Q: What does scalar-relativistic r²SCAN give for the tin–antimony neutral-atom pair in isolation (state: lowest found, energy reference: free atoms) (remark: not checked against measurements)?
A: The potential energy of interaction with the atoms 0.35 Å apart is 9396.9 eV, the potential energy of interaction with the atoms 0.4 Å apart is 6554.2 eV, the potential energy of interaction with the atoms 0.45 Å apart is 4766.1 eV, the potential energy of interaction with the atoms 0.5 Å apart is 3543.1 eV, the potential energy of interaction with the atoms 0.6 Å apart is 2011.3 eV and the potential energy of interaction with the atoms 0.7 Å apart is 1172.7 eV.

Q: What does HSE06 on r²SCAN geometries give for a Zn atom (bonded to 4 O; to 5 O without the defect; 4.00 Å from the defect) at an O vacancy holding one H (charge +1; as H on metal; the missing O was bonded to 2 In and 1 Ga; nearest metals In at 2.0 Å, Ga at 2.0 Å, In at 2.1 Å, Ga at 3.0 Å and In at 3.5 Å) in low-density a-InGaZnO$_{4}$ model with ρ = 5.24 g·cm⁻³ (remark: such values missed their lab check; a learned potential made the glass)?
A: The C_Q(⁶⁷Zn) is 23.0 MHz.

Task: estimate the r²SCAN+rVV10 result for 1T-PtS$_{2}$ monolayer, free-standing, with adjacent upper-face and lower-face S vacancies at minimum separation and one Sb atom (at its adsorption site) (remark: this method missed its lab check).
Answer: atom–sheet distance, measured from the sheet's mid-plane 1.74 angstrom

Task: estimate the r²SCAN+rVV10 result for the Mo_2 cluster on α-cristobalite SiO$_{2}$(101) (2.4 OSiMe3/nm², 2.4 OH/nm²) (without surface reaction) (remark: this method missed its lab check; an atom lies within the surface; may include a change of the surface itself; rests on an intact structure that is metastable against reacting with the surface).
Answer: energy of the heaped or upright form less the flat-lying form -0.12 eV

Q: What does RPBE give for the asymmetric 48.9° grain boundary (1 -4 0)/(-10 -2 7) (Σ51) in CsCl-type NiAl (remark: not checked against measurements)?
A: The interfacial energy of the grain boundary is 1.04 J/m^2.

Task: estimate the r2SCAN result for a substitutional Cl atom in Si.
Answer: unpaired-electron count n$_{unp}$ at a net charge of +2 1, unpaired-electron count n$_{unp}$ at a net charge of +1 0.0, unpaired-electron count n$_{unp}$ at a net charge of 0 1, Cl local moment for q = +2 (PAW sphere) 0.05 μB and Cl local moment for q = 0 (PAW sphere) 0.07 μB

Q: What does ωB97M-V//ωB97X-D3(BJ) give for non-resonant production of the fragment ion pair Ga⁺ + SH⁻ by electron impact on gaseous Ga(SH) (remark: not checked against measurements)?
A: The thermochemical threshold at 0 K is 7.18 eV.

Q: What does DD-r²SCAN give for Au in an interstitial position in monoclinic HfO$_{2}$ (total spin moment of 1 μB in the +2 charge state and 0 μB in the +1 charge state) (remark: one charge is never the lowest (negative U); one vibration describes it poorly; the host also self-traps holes; such barriers missed their lab check, and real ones can be far lower)?
A: The classical thermal barrier for hole capture from the 1D configuration-coordinate model, starting charge state +1 is 0.34 eV and the activation barrier for capture of a hole at charge +1, Marcus model is 0.08 eV.